Calculated properties

HSE06 + SOC run on K2BaMo2O8 (R-3m), electrons finished: Seebeck coefficient at 600 K and a carrier concentration of 1e+18 cm⁻³ = -783 uV/K, Seebeck coefficient at 600 K and a carrier concentration of 1e+19 cm⁻³ = -585 uV/K, Seebeck coefficient at 600 K and a carrier concentration of 1e+20 cm⁻³ = -387 uV/K, Seebeck coefficient at 600 K and a carrier concentration of 1e+21 cm⁻³ = -192 uV/K